Computed values

## AgIn$_{3}$P$_{2}$Se$_{2}$ (1 1 4) (space group No. 115), outermost layer AgIn$_{3}$P$_{2}$Se$_{2}$, subsurface AgIn$_{3}$P$_{2}$Se$_{2}$
r2SCAN+rVV10 results
half the trace of the surface stress tensor (tensile positive): 0.5 N/m

## ZrFe$_{6}$Ge$_{4}$ (0001) (space group No. 166), outermost layer Ge, subsurface 3 Fe
r²SCAN results
half the trace of the surface stress tensor (tensile positive): 3.2 N/m

## La6NiGa2 (space group P-62m), (10-10) surface, ending in La over Ga
r²SCAN results
half the trace of the surface stress tensor (tensile positive): 0.5 N/m

## SrLuCuSe$_{3}$ (1 3 0) (space group No. 63), outermost layer Cu, subsurface SrSe
r²SCAN results
half the trace of the surface stress tensor (tensile positive): 0.9 N/m

## Ca$_{3}$InN$_{3}$ (0 1 0) (space group No. 63), outermost layer Ca, subsurface Ca$_{2}$N$_{3}$
r²SCAN results
half the trace of the surface stress tensor (tensile positive): 1.7 N/m

## L21 Ni$_{2}$ZnGe (1 1 0), outermost layer Ni$_{2}$ZnGe, subsurface Ni$_{2}$ZnGe
r²SCAN results
half the trace of the surface stress tensor (tensile positive): 3.8 N/m

## rocksalt PbSe (2 1 0) (space group No. 225), outermost layer half a layer of PbSe, subsurface PbSe
r2SCAN+rVV10 results
half the trace of the surface stress tensor (tensile positive): 0.2 N/m

## CrP$_{4}$ (1 3 $\bar{1}$) (space group No. 15), outermost layer P, subsurface 2 P
r²SCAN results
half the trace of the surface stress tensor (tensile positive): 0.5 N/m

## L12 ZrRh$_{3}$ (1 1 1), outermost layer ZrRh$_{3}$, subsurface ZrRh$_{3}$
r²SCAN results
half the trace of the surface stress tensor (tensile positive): 1.7 N/m

## Sc$_{3}$Ag$_{4}$ (1 1 0) (space group No. 139), outermost layer Sc$_{3}$Ag$_{4}$, subsurface Sc$_{3}$Ag$_{4}$
r²SCAN results
half the trace of the surface stress tensor (tensile positive): 1.0 N/m

## CoPdO$_{2}$ delafossite (10$\bar{1}$1), outermost layer half a layer of Pd, subsurface O
r2SCAN+U results
half the trace of the surface stress tensor (tensile positive): 1.5 N/m

## alpha-Ca(BH$_{4}$)$_{2}$ (0 1 1) (space group No. 70), outermost layer H, subsurface B, 3 H and Ca
r²SCAN results
half the trace of the surface stress tensor (tensile positive): 0.0 N/m